When Al(CH3)F2 adsorbate on Al-terminated γ-TiAl (110) is calculated with detailed balance with unit sticking on rev-vdW-DF2 (remark: this method missed its lab check on binding energies), the log10(k_d/s⁻¹) for desorption at 200 °C is -2.2, the log10(k_d/s⁻¹) for desorption at 300 °C is 1.2 and the log10(k_d/s⁻¹) for desorption at 400 °C is 3.5.

When gaseous GaH2(NHtBu) (name: (tert-butylamido)dihydridogallium) is calculated with ωB97M-V without VV10//ωB97X-D3(BJ), the μ is 0.98 D.

When the etch step (*Ge)(*Si)(*SiH)SiF + HF(g) → (*Ge)(*Si)SiF2 + *SiH2 (HF breaking the Si-Si dimer bond; Ge in place of one of the site's Si neighbours) on Si(100)-(2×1) passivated with one H per dimer atom (two per dimer) (in-plane supercell area: 1.18 nm2) is calculated with transition-state theory on r2SCAN+rVV10 (remark: this method missed its lab check on barriers), the log10 of the rate in s⁻¹ at which a free site reacts over the barrier with the gas at 1 Torr, 25 °C is -14.5, the log10 of the rate in s⁻¹ at which a free site reacts over the barrier with the gas at 1 Torr, 250 °C is -6.9, the log10 of the rate in s⁻¹ at which a free site reacts over the barrier with the gas at 1 Torr, 600 °C is -2.8, the common logarithm of the elementary-step rate constant in s⁻¹ at 25 °C, referenced to the adsorbed state is -10.9, the common logarithm of the elementary-step rate constant in s⁻¹ at 250 °C, referenced to the adsorbed state is -0.8 and the common logarithm of the elementary-step rate constant in s⁻¹ at 600 °C, referenced to the adsorbed state is 4.5.

When an O atom (bonded to 2 In and 2 Zn at 1.90 to 2.23 Å) in amorphous InGaZnO4 (cooled at 270 K/ps) (defect-free, quenched sample 7) is calculated with r2SCAN with semicore states (remark: such values missed their lab check; a learned potential made the glass), the ¹⁷O quadrupolar coupling constant C_Q is 2.57 MHz.

We ran r²SCAN on an O atom (bonded to 3 In; 3.77 Å from the defect) at an O vacancy holding two H (charge +2; as one H on metal and a hydroxyl; the missing O was bonded to 4 In; nearest metals In at 2.1 Å, In at 2.2 Å, In at 2.3 Å, In at 2.7 Å and In at 3.6 Å) in amorphous In-Ga-Zn oxide (In:Ga:Zn = 4:1:1) (remark: such values missed their lab check; a learned potential made the glass; includes a lasting rearrangement of the glass) and found that its ¹⁷O quadrupolar coupling constant C_Q is 5.23 MHz and its η (EFG) is 0.26.

When dissociative electron ionisation of an isolated GeF3Cl molecule into GeF2Cl⁺, atomic fluorine and 2 outgoing electrons is calculated with r2SCAN-D4//ωB97X-D3(BJ) (remark: not checked against measurements), the reaction threshold energy from thermochemistry at 0 K is 14.63 eV.

When Al8Cu4Lu (I4/mmm) (r2SCAN-relaxed structure) is calculated with LAK, the Fermi velocity averaged over the Fermi surface is 7.06 ×10⁵ m/s.

When RuO3(ads) → RuO2(ads) + O(ads) on the Ru(10-15) surface is calculated with harmonic transition-state theory on optB88-vdW//rev-vdW-DF2 (remark: the same calculation in rev-vdW-DF2 missed its lab check on barriers; the barrier may be too low, as DFT didn't follow the whole path), the log10(k_f/s⁻¹) at 200 °C is 11.3, the log10(k_f/s⁻¹) at 300 °C is 11.6, the log10(k_f/s⁻¹) at 400 °C is 11.8, the log10 of the backward rate constant in site⁻¹ s⁻¹ at 300 °C and unit coverages is 3.2 and the base-10 logarithm of the reactive sticking coefficient at 300 °C is 0.0.

We ran HSE06-D3(BJ)//r2SCAN+rVV10 on the reaction [C6H6N]* + Ru(tmm)(CO)3 → [C6H6N]Ru(tmm)(CO)2* + CO (Ru(tmm)(CO)3 = tricarbonyl(trimethylenemethane)ruthenium) at a full inhibitor layer of aniline (bound by aniline + OH* → C6H6N* + H2O; 4.2 per nm²), less one molecule per cell, on a-HfO2 (6.7 OH/nm²) (1.19 nm² periodic slab model) (remark: not checked against measurements; one patch of a glass that a learned potential made) and found that its reaction energy before product desorption, relative to the separated reactants is 1.14 eV and its ΔE, separated reactants → separated products is 1.28 eV.

We ran PBEsol on HSE06 geometries on interstitial P in zinc-blende InP (F-43m) (charge 0, spin 1/2, about Cs symmetry, nucleus: P with 4 In at 2.55 to 2.58 Å, 3.4 Å from the atom with the most spin, mean of 2 alike) and found that its spin density integrated over the atom's Voronoi cell is 0.024 electrons.

When an extra Ru atom in amorphous La2Si2O7 (charge -1, Fermi level at mid-gap, mean over cells' lowest sites) is calculated with PBEsol on r2SCAN geometries (remark: not checked against measurements; a learned potential made the glass), the formation energy with μ_Ru = E(bulk Ru) is 4.78 eV and the dissolution energy with respect to a free Ru atom is -2.99 eV.

We ran r²SCAN on a freestanding 0.73 nm thick membrane with (11-20) surface orientation, made of WC (P-6m2) (at 300 K, for charge transport in the [1-100] direction in a slab of 5 atomic planes) (remark: not checked against measurements; magnetic here, unlike the bulk, perhaps spuriously; functionals differ widely on its moments) and found that its width-normalized ballistic conductance is 2.67 G₀/nm, its area-specific ballistic conductance G_bal/A is 0.284 ×10¹⁵ S/m², its ballistic G/A as a fraction of the bulk value is 1.07, its relative conductivity σ/σ_bulk (constant-τ approximation, same τ for both) is 0.739 and its percentage of ballistic conductance carried by majority-spin electrons is 62 %.